Task: estimate the GGA-PBEsol result for Co5 Ir1 Ni2 Si4 in I-42m.
Answer: heat of formation -0.33 eV atom⁻¹

Q: What does r²SCAN+rVV10 give for Cu2 Ga1 In1 Se2 Te2 in C2?
A: The heat of formation is -0.41 eV atom⁻¹.

Task: estimate the mBEEF result for Hf1 N3 Ti1 Zr1 in P3m1.
Answer: heat of formation -1.81 eV atom⁻¹

Q: What does r²SCAN give for Ag2 Ge1 Hg1 S3 Te1 in Cm?
A: The heat of formation is -0.25 eV atom⁻¹.

Task: estimate the vdW-DF3-opt2 result for Au2Ga2TeSe3 in C2.
Answer: heat of formation -0.24 eV atom⁻¹

Task: estimate the PET-OMat-S (machine-learned potential) result for Ga1 La2 Rh1 in P4/mmm.
Answer: heat of formation -0.58 eV atom⁻¹

Q: What does HSE give for Pd2Ag3 in R-3m?
A: The heat of formation is -0.10 eV atom⁻¹.

Task: estimate the GGA-PBEsol result for CoNi2Cu3Sn6 in R-3.
Answer: heat of formation -0.15 eV atom⁻¹